Q: What does r2SCAN give for Hf3Al2 (P42/mnm)?
A: The ε″ (interband, 3 eV) is 12 and the ε″ (interband, 5 eV) is 8.3.

Task: estimate the r2SCAN result for monoclinic Al2Ga3Y (C2/c).
Answer: real part of the dielectric function at 633 nm -11 and absorptive part ε2 of the complex permittivity for 633 nm light 37

Task: estimate the r2SCAN result for orthorhombic AlGaPd2Sr2 (Ibam).
Answer: 4d-projected local density of states at the Fermi level per eV per strontium atom 0.54, 4d-projected local density of states at the Fermi level per eV per palladium atom 0.21, 4s-projected local density of states at the Fermi level per eV per gallium atom 0.053, 4p-projected local density of states at the Fermi level per eV per gallium atom 0.64 and 3p-projected local density of states at the Fermi level per eV per aluminum atom 0.59

Q: What does r2SCAN give for orthorhombic In4Co2Zr5 (Pbam)?
A: The 4d orbital population per Zr atom (occupied states) is 3.1, the Zr 4d-band center vs. EF (occupied states) is -2.01 eV, the 3d orbital population per Co atom (occupied states) is 7.8, the Co 3d-band center vs. EF (occupied states) is -2.26 eV, the 5s orbital population per In atom (occupied states) is 1.1 and the In 5s-band center vs. EF (occupied states) is -6.36 eV.

Task: estimate the r2SCAN result for triclinic Ga2ZnAu8 (P-1).
Answer: modulus of rigidity 22.5 GPa, Young's modulus of elasticity 63.6 GPa, Poisson ratio (ν) 0.41, calculated density 15.5 g/cm³, modulus of hydrostatic compression 119 GPa and universal anisotropy factor AU 2.2

Task: estimate the r2SCAN result for orthorhombic Rh4NiCa2B4 (Fmmm).
Answer: hyperbolic window width 0.00 eV and interband ε2 averaged over 800–2500 nm 27

Task: estimate the r2SCAN result for orthorhombic FeMoV6 (Cmmm).
Answer: DOS at the Fermi level 1.05 per eV per atom

Q: What does r2SCAN+U give for rhombohedral Mn2AgLiCl6 (R3)?
A: The hole effective mass mh* in the (001) plane is 6.0 m_0 and the hole eff. mass (c direction) is 8.6 m_0.

Q: What does r2SCAN+rVV10 give for triclinic AgS2O6F2 (P-1)?
A: The Pugh ratio (K/G) is 2.00, the P-wave velocity VP is 3.19 km s⁻¹, the shear wave velocity is 1.75 km s⁻¹, the mean sound velocity vm is 1.95 km s⁻¹, the Debye temp. is 240 K and the minimum lattice contribution to the thermal conductivity is 0.64 W/m-K.

Task: estimate the r2SCAN + spin-orbit coupling result for Cs3SnPS7 (P-1).
Answer: r2SCAN band gap with spin-orbit coupling 2.46 eV

Q: What does r2SCAN shifted to the HSE06 gap + spin-orbit coupling give for rhombohedral PbKSCl (R3m)?
A: The ordinary refractive index at 589 nm is 2.45 and the refractive index at 589 nm for light polarized along c is 2.22.

Q: What does r2SCAN+U give for monoclinic NpPdCd2O6 (C2/m)?
A: The 5f orbital population per Np atom (occupied states) is 3.6, the occupied Np 5f band center relative to the valence band maximum is -2.21 eV, the 2p orbital population per O atom (occupied states) is 4.8 and the occupied O 2p band center relative to the valence band maximum is -3.26 eV.

Task: estimate the r2SCAN result for Bi2Si3O9 (P63/m).
Answer: bulk modulus B 58 GPa

Task: estimate the r2SCAN result for LaPtSi (I41md).
Answer: reflectance at 450 nm 35 %, reflectance at 550 nm 40 %, reflectance at 633 nm 51 % and reflectance at 650 nm 52 %

Task: estimate the r2SCAN+rVV10 shifted to the HSE06 gap result for monoclinic Sn2K2Se5 (C2/c).
Answer: calculated absorption threshold measured from the band-gap energy 0.29 eV, direct optical absorption onset E_onset at 10 μm⁻¹ 2.40 eV, 589 nm absorption coefficient due to k-conserving transitions 3.2 per μm and theoretical maximum power conversion efficiency of a 0.5 μm thick solar cell from direct absorption 20.6 %

Task: estimate the r2SCAN result for orthorhombic Sc2LaGe4 (Immm).
Answer: DOS at the Fermi level 0.38 per eV per atom

Task: estimate the r2SCAN result for Mg2Pd4AuBi (R-3m).
Answer: DOS at the Fermi level (SOC included) 0.36 per eV per atom

Task: estimate the r2SCAN+rVV10 shifted to the HSE06 gap result for monoclinic ZnLaCl5 (C2/c).
Answer: refractive index nb at 589 nm 1.72, RI at 589 nm (vibration direction 8° from a) 1.72 and principal refractive index at 589 nm (axis nearly normal to the ab plane) 1.74

Task: estimate the r2SCAN result for monoclinic NiFeAs4 (P2/m).
Answer: elastic modulus c46 1.3 GPa

Task: estimate the r2SCAN result for FrGaH3 (C2/m).
Answer: electric field gradient Vzz at Fr 14.5 ×10²¹ V/m², Fr quadrupolar asymmetry parameter ηQ 0.11, electric field gradient Vzz at Ga -4.64 ×10²¹ V/m², Ga quadrupolar asymmetry parameter ηQ 0.50, abs(CQ) for Ga 19.2 MHz and highest-frequency Ga NQR line 9.99 MHz

Task: estimate the r2SCAN+rVV10 result for triclinic C12H24CuN10O8 (P-1).
Answer: electron DOS effective mass 10 m_0, effective density of states in the conduction band at room temperature 8.3e+20 cm^-3, energy separation to the next conduction band of the same spin 0.81 eV, energy separation to the opposite-spin conduction band minimum 0.79 eV, hole density-of-states effective mass 14 m_0 and effective density of states in the valence band at room temperature 1.3e+21 cm^-3

Task: estimate the r2SCAN result for monoclinic Bi3AgLi2Se6 (C2/m).
Answer: mean Li Bader volume 4.2 Å³, mean Ag Bader volume 20.0 Å³, mean Bi Bader volume 23.4 Å³ and mean Se Bader volume 32.7 Å³

Task: estimate the r2SCAN+rVV10 result for rhombohedral Pb2NaKCl6 (R3).
Answer: E_form -1.72 eV atom⁻¹

Q: What does r2SCAN+rVV10 give for monoclinic In2Rb2Sb2O (C2/m)?
A: The calculated direct band gap with SOC is 0.90 eV.